{"compound": "trigonal Zn2GeTe3", "space_group": "P3m1", "method": "HSE06@PBE", "calculated smallest direct gap [eV]": 1.734}
{"compound": "orthorhombic Ir5Ni3Ge4", "space_group": "Pmm2", "system": "external pressure of 2 GPa", "method": "DFT-PBEsol", "atomic volume [A^3/atom]": 13.3}
{"compound": "rhombohedral LiPF6", "space_group": "R-3", "method": "DFT-PBEsol", "remark": "without LO-TO splitting", "ω_max(Γ) [cm⁻¹]": 799}
{"compound": "Zn4Te3Se", "space_group": "P-43m", "method": "LDA+U", "electron effective mass [mₑ]": 0.09}